otherwise clean Si(001)-(2×1) surface, reaction PHC(CH3)3* → PH* + H* + CH2C(CH3)2(g) (β-hydride elimination; the group's β H atom goes to a surface Si atom that is three or more bonds from its site) at the two atoms of one dimer (Si-PHC(CH3)3 and Si-H), 2.36 nm² surface cell by transition-state theory on rev-vdW-DF2//r2SCAN+rVV10 (remark: not checked against measurements; the surface rearranged as it relaxed) => lg(k/s⁻¹) at 400 °C 1.7, lg(k/s⁻¹) at 600 °C 4.3, lg(k/s⁻¹) at 800 °C 6.0, lg(k/s⁻¹) at 1000 °C 7.2
α-cristobalite SiO2(101) terminated by 4.9 non-geminal single silanol groups per nm², reaction O-Hf(C5H5)2Cl* + H2O → O-Hf(C5H5)2(OH)* + HCl (co-reactant's ligand exchange; following O-H* + HfCp2Cl2 → O-Hf(C5H5)2Cl* + HCl; the grafted Hf is bonded to one O of the surface), 1.63 nm² surface cell by transition-state theory on r2SCAN+rVV10 (remark: this method missed its lab check on barriers; a higher saddle may lie on the way; the products lie above the transition state) => log10[k(300 °C)/s⁻¹], starting from the adsorbed state 4.5, log10[k(400 °C)/s⁻¹], starting from the adsorbed state 5.7